Computed values

GeSe, sheet / PBE / electron affinity: 3.7 eV
Mo₂S₃Se, two-dimensional structure / PBE0@PBE (remark: doubtful) / electron affinity: 3.1 eV
SnSb2Te4, sheet, +1.2% biaxial strain in its plane / PBEsol / electron affinity: 4.6 eV
SnSSe, sheet, +0.75% uniaxial strain in its plane, at right angles to a shortest lattice vector / PBE (remark: doubtful) / electron affinity: 5.5 eV
InSe (indium selenide), two-dimensional structure, in-plane ε_xx = ε_yy = +2% / PBE / electron affinity: 4.8 eV
SnGeS₂, two-dimensional structure, uniaxial strain ε_yy = +1.5%, y in-plane and ⊥ shortest lattice vector / PBE / electron affinity: 3.9 eV
Cu₂SO₄, two-dimensional structure / PBE+D3(BJ)-ATM / electron affinity: 3.3 eV
ZrSnS4, sheet / LDA / electron affinity: 6.5 eV
SnGeSe₂, two-dimensional structure, uniaxial strain of +1% parallel to the shortest primitive vector / PBE (remark: doubtful) / electron affinity: 3.7 eV
InGaS₂ (indium gallium sulfide), two-dimensional structure, in-plane ε_xx = ε_yy = -0.5% / r²SCAN (remark: doubtful) / electron affinity: 4.3 eV
GeBiSbTe4, sheet, -2% uniaxial strain in its plane, at right angles to a shortest lattice vector / LDA (remark: doubtful) / electron affinity: 5.1 eV
CrPSe₄, two-dimensional structure / HSE06 / electron affinity: 4.8 eV
HfSTe, two-dimensional structure, in-plane ε_xx = ε_yy = -1% / r²SCAN / electron affinity: 4.7 eV
WTe₂ (tungsten telluride), two-dimensional structure / r²SCAN+rVV10 / electron affinity: 3.7 eV
Ge₄Te₃S, two-dimensional structure / MS2 / electron affinity: 3.5 eV
W₂SSe₃, two-dimensional structure / PBE (remark: doubtful) / electron affinity: 3.5 eV